First-principles data

At the r2SCAN+rVV10 level, NH3 adsorbed on bare Si(100), with buckled dimers (p(2×2)) (coverage 0.85 per nm², intact) (remark: this method missed its lab check) shows an adsorbate binding energy E_b (more negative = stronger binding) of -1.64 eV.